Computed values

Calculations on indium incorporated on the silicon site surrounded by 1 Ti, 2 Ge and 2 Si (plane 1, site 2) in sample 2 of Si0.5Ge0.5 contacted with amorphous Ti0.33(Si,Ge)0.67 with HSE06 + SOC yield a segregation energy from the bulk of -0.81 eV and a shift of the electron barrier of -0.00579 eV.
Calculations on gallium replacing silicon at site 1 (surrounded by 2 Ge and 2 Si) in atomic layer 2 of sample 9 of an amorphous Ti0.50(Si,Ge)0.50 contact on Si0.5Ge0.5 with PET-MAD (a learned potential, unrelaxed) yield a segregation energy from the bulk of -0.213 eV.
Calculations on the in-film Se-on-Si substitution with 4 Ti and 2 Si neighbours at the a-Ti0.50Si0.50-on-Si contact (site 2, wide sample 3) with r²SCAN (VASP, relaxed) yield a segregation energy from the bulk of -1.89 eV, a shift of the electron barrier of -0.00329 eV and a volume added by the dopant of 4.76 Å³.
With PET-MAD (a learned potential, unrelaxed), we obtain for As_Si at the a-Ti0.50Si0.50/Si contact (plane 2, site 1, 4 Si neighbours, sample 10) a segregation energy from the bulk of -0.125 eV.
With HSE06 + SOC, we obtain for P_Si at the a-Ti0.50Si0.50/Si contact (plane 3, site 4, 4 Si neighbours, sample 14) a segregation energy from the bulk of -0.912 eV and a shift of the electron barrier of -0.108 eV.
With PET-MAD (a learned potential, unrelaxed), we obtain for S in a void of the film (site 2, with 4 Ti and 2 Si as neighbours) at a contact of amorphous Ti0.62(Si,Ge)0.38 on Si0.5Ge0.5, sample 4 a segregation energy from the bulk of -1.94 eV.
With PET-MAD (a learned potential, unrelaxed), we obtain for selenium incorporated on the silicon site surrounded by 3 Ti, 1 Ge and 2 Si (plane 1, site 4) in sample 21 of Si0.5Ge0.5 contacted with amorphous Ti0.50(Si,Ge)0.50 a segregation energy from the bulk of -1.59 eV.
With r²SCAN (VASP, relaxed), we obtain for In for Si in plane 1 (site 5, with 3 Ti and 3 Si as neighbours) at a contact of amorphous Ti0.50Si0.50 on Si, wide sample 1 a segregation energy from the bulk of -1.19 eV, a shift of the electron barrier of 0.0695 eV and a volume added by the dopant of 11.5 Å³.
With HSE06 + SOC, we obtain for Sb for Si in plane 2 (site 2, with 1 Ti and 4 Si as neighbours) at a contact of amorphous Ti0.50Si0.50 on Si, sample 7 a segregation energy from the bulk of -0.86 eV and a shift of the electron barrier of -0.216 eV.
With r²SCAN (VASP, relaxed, spin orbit: False), we obtain for antimony replacing silicon at site 1 (surrounded by 3 Ge and 1 Si) in atomic layer 2 of sample 11 of an amorphous Ti0.50(Si,Ge)0.50 contact on Si0.5Ge0.5 a segregation energy from the bulk of -0.772 eV, a shift of the electron barrier of -0.710 eV and a volume added by the dopant of 7.18 Å³.
With r²SCAN (our DFT code, on VASP's structure), we obtain for As for Ge in the film (site 5, with 3 Ti, 2 Ge and 1 Si as neighbours) at a contact of amorphous Ti0.33(Si,Ge)0.67 on Si0.5Ge0.5, sample 4 a segregation energy from the bulk of -1.18 eV and a shift of the electron barrier of -0.0645 eV.
Calculations on P_Si at the a-Co0.50Si0.50/Si contact (plane 4, site 2, 4 Si neighbours, sample 1) with r²SCAN (VASP, relaxed) yield a segregation energy from the bulk of -0.613 eV, a shift of the electron barrier of -0.568 eV and a volume added by the dopant of -1.22 Å³.
Calculations on phosphorus replacing silicon at site 1 (surrounded by 2 Ge and 2 Si) in atomic layer 3 of sample 1 of an amorphous Ti0.50(Si,Ge)0.50 contact on Si0.5Ge0.5 with HSE06 + SOC yield a segregation energy from the bulk of -0.611 eV and a shift of the electron barrier of -0.629 eV.
Calculations on Al for Si in the film (site 8, with 6 Ti and 2 Si as neighbours) at a contact of amorphous Ti0.50(Si,Ge)0.50 on Si0.5Ge0.5, sample 4 with PET-MAD (a learned potential, unrelaxed) yield a segregation energy from the bulk of 0.032 eV.
With HSE06 + SOC, we obtain for boron incorporated on the silicon site surrounded by 2 Ti, 2 Ge and 2 Si (plane 1, site 3) in sample 4 of Si0.5Ge0.5 contacted with amorphous Ti0.33(Si,Ge)0.67 a segregation energy from the bulk of -0.595 eV and a shift of the electron barrier of 0.0978 eV.
With r²SCAN (VASP, relaxed), we obtain for C for Ge in plane 1 (site 4, with 2 Ti, 2 Ge and 1 Si as neighbours) at a contact of amorphous Ti0.33(Si,Ge)0.67 on Si0.5Ge0.5, sample 2 a segregation energy from the bulk of 0.854 eV, a shift of the electron barrier of -0.118 eV and a volume added by the dopant of -18.5 Å³.